Formula & System & Functional & Remark & Bond length averaged over the stretching bonds [Å] \\
\hline
(101) surface of α-cristobalite SiO$_{2}$ with 4.9 Q³ silanols/nm² & band of the symmetric Si-O stretch of O bonded to C and Si (mixed with the skeletal bend at Si bonded to C and three O; one mode per cell) at the reacting site after the step O-H* + SiPh(OMe)3 → O-SiPh(OMe)2* + MeOH, 1.6 nm² cell & rev-vdW-DF2 & the product may have lower forms & 1.654 \\